DFT results

When Rb2PbTe2 [Ibam, orthorhombic] is calculated with ωB97X, the theoretical smallest direct gap is 5.510 eV.